Compound & Space group & Case & Method & Result \\
\hline
Ta3Co4Ge4 & Immm & - & DFT-PBEsol & DOS near E$_F$ (about ±0.4 eV) 0.589 states/eV per atom; Voigt–Reuss–Hill shear modulus 101.8 GPa; VRH Young's modulus 264.8 GPa; Hill-averaged Poisson ratio 0.301; speed of sound (longitudinal, polycrystalline) 5.472 km/s; transverse elastic wave velocity in the polycrystal 2.919 km/s \\
AlHfZr$_4$N$_6$ & C2/m, monoclinic & (001) biaxial strain, ε = -0.5% & HISS & DOS near E$_F$ (about ±0.4 eV) 0.195 states/eV per atom \\
Ni$_7$PdPtFe$_3$ & Pmmm, orthorhombic & - & PBEsol+SOC & DOS near E$_F$ (about ±0.4 eV) 0.978 states/eV per atom; largest on-site spin moment 2.926 Bohr magnetons; largest absolute orbital contribution to an atom's magnetic moment 0.070 Bohr magnetons \\
ordered Ga$_2$Si$_{0.75}$Ge$_{0.25}$O & C2, monoclinic & - & DFT-r2SCAN & DOS near E$_F$ (about ±0.4 eV) 0.089 states/eV per atom \\
SnInAu$_2$ & Pm, monoclinic & Pm-ordered, unlike-pair fraction 0% & DFT-PBEsol & DOS near E$_F$ (about ±0.4 eV) 0.384 states/eV per atom \\
Ir8Ni3 & C2/m & - & DFT-PBEsol & DOS near E$_F$ (about ±0.4 eV) 1.179 states/eV per atom \\
CaLaAuGa & P42/mmc & - & DFT-r2SCAN & DOS near E$_F$ (about ±0.4 eV) 0.602 states/eV per atom \\
GaCd$_3$In$_4$Zr$_8$ & I4/mmm, tetragonal & - & DFT-r2SCAN & DOS near E$_F$ (about ±0.4 eV) 0.693 states/eV per atom \\
NiRuMo$_2$Si$_2$ & R3m, rhombohedral & - & SOGGA11 & DOS near E$_F$ (about ±0.4 eV) 0.943 states/eV per atom; largest on-site spin moment 0.000 Bohr magnetons \\
Ta3MoN2 & P3m1 & - & DFT-HSE06 & DOS near E$_F$ (about ±0.4 eV) 0.436 states/eV per atom \\
Fe$_2$TiSr$_3$O$_9$ & P4/mmm, tetragonal & - & PBEsol+SOC & DOS near E$_F$ (about ±0.4 eV) 0.207 states/eV per atom; largest on-site spin moment 2.754 Bohr magnetons; largest absolute orbital contribution to an atom's magnetic moment 0.034 Bohr magnetons \\
μ-Co$_6$Nb$_7$ & - & uniaxially strained by +0.5% along [11$\bar{2}$0] & DFT-PBEsol & DOS near E$_F$ (about ±0.4 eV) 1.072 states/eV per atom; strain-induced change in total energy 0.230 meV atom⁻¹; uniaxial stress σ (positive in tension) 1.539 GPa \\